Simulation summary

Crystal  System  Theory  Remark  Band velocity relative to the undoped band's (corrected for the array's band folding, at the Fermi surface)  Spectral weight kept by the unfolded band (at the Fermi surface) [%]  Share of the band on Ge (at the Fermi surface) [%]  Share of the band on the replaced atom before doping (at the Fermi surface) [%]
Ge-doped β-Ga2O3 (C2/m, 2.5% of Ga sites substituted, 9.5×10²⁰ cm⁻³)  neutral dopant in a periodic supercell, site coordinated by 4 O, undoped r2SCAN lattice parameters, C_s site symmetry, without SOC  LAK on r2SCAN geometries  not checked against measurements; another form is close in energy, and other methods may prefer it  1  97  3.1  1.2